| Compound | Symmetry | Theory | Result |
|---|---|---|---|
| K3Y2BiO6 | C2/m | r2SCAN | NN Y–O separation 2.31 Å; NN Bi–O separation 2.42 Å; NN K–O separation 2.72 Å |
| CuSrS2 | Cmcm, orthorhombic | r2SCAN | NN Cu–S separation 2.22 Å; NN Sr–S separation 3.00 Å |
| NiAgLi2F6 | P1, triclinic | r2SCAN+U | NN Li–F separation 1.86 Å; NN Ni–F separation 1.99 Å; NN Ag–F separation 2.10 Å |
| NiBa2TeO6 | Fm-3m, cubic | r2SCAN+U | NN Te–O separation 1.94 Å; NN Ni–O separation 2.12 Å; NN Ba–O separation 2.87 Å |
| In2Pd2Ca | P21/m, monoclinic | r2SCAN | NN Pd–In separation 2.62 Å; NN Ca–Pd separation 3.02 Å |
| Pb8InRb5 | R-3m, rhombohedral | r2SCAN | Pb–Pb nearest-neighbor distance 3.05 Å; NN In–Pb separation 3.16 Å; NN Rb–Pb separation 3.68 Å |
| Zn3Zr5 | Cmmm, orthorhombic | r2SCAN | NN Zr–Zn separation 2.86 Å; Zr–Zr nearest-neighbor distance 2.96 Å |
| PdCa4Sr | Immm, orthorhombic | r2SCAN | Pd–Pd nearest-neighbor distance 2.80 Å; NN Ca–Pd separation 2.87 Å; NN Sr–Ca separation 3.94 Å |